First-principles data

| Formula | Symmetry | Theory | Calculated direct gap E<sub>g</sub>^dir [eV] |
|---|---|---|---|
| F<sub>7</sub>Gd<sub>2</sub>Na | R-3m | HSE06 | 8.90 |